OsBe₃ (space group Pmmn, orthorhombic) by r2SCAN meta-GGA -> density 9.72 g/cm3, cohesion energy 5.21 eV atom⁻¹, DOS at E_F 0.042 per eV per atom
Cu₃Ti₂O₆ (space group C2/m, monoclinic) by r2SCAN meta-GGA -> ΔH_f -2.06 eV atom⁻¹
LiCo₂Ge (space group Fm-3m, cubic) by r2SCAN meta-GGA -> density 7.71 g/cm3, decomposition energy (negative if stable) 98 meV per atom, cohesion energy 3.80 eV atom⁻¹, DOS at E_F 0.37 per eV per atom
Rb₃Cr₂Cl₉ (space group R3m, rhombohedral) by r²SCAN+U -> ΔH_f -1.82 eV atom⁻¹
Na₃Cu₂SiP₃ (space group C2/m, monoclinic) by r²SCAN+rVV10 -> calculated energy gap 0.63 eV
Np₂Pt₃Si₄ (space group Cmcm, orthorhombic) by DFT (PBEsol) -> average volume per atom 17.2 Å³ per atom
CsTaS₄ (space group Cmcm, orthorhombic) by r²SCAN+rVV10 -> density 4.45 g/cm3, cohesion energy 4.60 eV atom⁻¹
Ta5Ga3C (space group P63/mcm) by DFT (PBE) -> density 13.52 g/cm3, decomposition energy (negative if stable) -4 meV per atom, cohesion energy 6.66 eV atom⁻¹, DOS at E_F 0.29 per eV per atom
KPt₃In₄ (space group P4/mmm, tetragonal) by r2SCAN meta-GGA -> average volume per atom 22.9 Å³ per atom
MnFeF₈ (space group Imm2, orthorhombic) by r²SCAN+U -> average volume per atom 11.6 Å³ per atom
Rb₃YF₆ (space group P-31c, trigonal) by r2SCAN meta-GGA -> calculated energy gap 6.88 eV
Ba₂YCuS₄ (space group C2/m, monoclinic) by r2SCAN meta-GGA -> average volume per atom 26.0 Å³ per atom
Au₄In (space group I4/m, tetragonal) by DFT (PBE) -> net magnetic moment μ 0.00 Bohr magnetons per atom
CsLiWS4 (space group I-4) by HSE06 hybrid DFT -> calculated energy gap 2.86 eV
NaSc₂InSe₄ (space group C2/m, monoclinic) by HSEsol -> average volume per atom 23.7 Å³ per atom
FrFeMo₂O₈ (space group P-3, trigonal) by r²SCAN+U -> ΔH_f -1.98 eV atom⁻¹